Computed values

reaction Ir(C2H4)2(Cp)* → Ir(cyclo[CCHCHCHCH])(C2H4)2* + H* on Ir(211) precovered with 5.5 H per nm², simulation cell of 1.82 nm² in the surface plane by rev-vdW-DF2 (remark: this method missed its lab check on clean surfaces' barriers; the clean surface's value is doubtful; it binds differently on the clean surface) → coverage-induced shift of the transition-state energy from its clean-surface value, both relative to the gas phase 1.37 eV
the reaction Ru(chd)(CO)3* → Ru(CO)3* + chd* on Ru(0001) precovered with 1.3 chd per nm², 1.59 nm² cell, chd: 1,3-cyclohexadiene by rev-vdW-DF2 (remark: this method missed its lab check on clean surfaces' barriers; the search may have missed a lower arrangement of the layer; the clean surface's value is doubtful) → coverage-induced shift of the transition-state energy from its clean-surface value, both relative to the gas phase -0.22 eV